crystal & space group & case & functional & result \\
\hline
NiRe2O8 (nickel perrhenate) & C2/m, monoclinic & (110) face, terminated by a half layer of O over a half layer of O and Re & r²SCAN+U+rVV10 & local moment on the nickel atoms nearest the surface 1.69 μB \\
Cr3S4-type FeTi2S4(001) surface & C2/m, monoclinic & terminated by S over Ti & DFT-r2SCAN & local moment on the titanium atoms nearest the surface 0.20 μB; local moment on the iron atoms nearest the surface 3.06 μB \\
Gd2GeO5(100) surface & Pnma, orthorhombic & terminated by Ge over O, a half layer of O, a half layer of O and Gd & DFT-r2SCAN & local moment on the gadolinium atoms nearest the surface 6.81 μB \\
CuNiV4O12(100) surface & C2, monoclinic & terminated by 4 O over 2 V and O & r²SCAN+U & local moment on the copper atoms nearest the surface 0.67 μB; local moment on the nickel atoms nearest the surface 1.69 μB \\
double perovskite barium magnesium rhenium oxide(100) surface & - & terminated by a half layer of Ba over O & DFT-r2SCAN & local moment on the rhenium atoms nearest the surface 0.36 μB \\
Fe(SeO3)F(010) surface & P2_1/c, monoclinic & terminated by F (out of O2F) over a half layer of Fe, Se, O, O2F, 2 O (out of O2F) and O & r²SCAN+U & local moment on the iron atoms nearest the surface 3.71 μB \\
NiPt4(121) surface & I4/m, tetragonal & terminated by NiPt4 over NiPt4 & DFT-r2SCAN & local moment on the platinum atoms nearest the surface 0.27 μB; local moment on the nickel atoms nearest the surface 1.21 μB \\
CoNi8 & I4/mmm & (110) surface, ending in 3 Ni over CoNi2 & DFT-r2SCAN & local moment on the nickel atoms nearest the surface 0.85 μB; local moment on the cobalt atoms nearest the surface 2.08 μB \\
T′-La2CuO4 & I4/mmm & (001) surface, ending in half a plane of CuO2 over La & DFT-r2SCAN & local moment on the copper atoms nearest the surface 0.44 μB \\
D88 pentavanadium trisilicide(10-10) surface & - & terminated by Si over V & DFT-r2SCAN & local moment on the vanadium atoms nearest the surface 0.62 μB \\
CoF3 (cobalt(III) fluoride) & C2/c, monoclinic & (31-1) face, terminated by 2 F over F & r²SCAN+U & local moment on the cobalt atoms nearest the surface 2.92 μB \\
Y2Co3Ni(01-12) surface & R-3m, rhombohedral & terminated by a half layer of CoNi over Y & DFT-r2SCAN & local moment on the cobalt atoms nearest the surface 1.85 μB \\